First-principles data

- Mg₃CdO₄ [Pmmm], +1.5% uniaxial strain along [100]: LDA relative permittivity εr (electronic contribution, averaged over directions) 3.890, long-wavelength refractive index n∞ averaged over polarisation directions 1.972